Simulation summary

In5AlSb6 (P1), Zn substituting for In (site 1 of 5), 1 in 10 by MACE-MPA-0 (machine-learned potential) → substitution energy 0.04 eV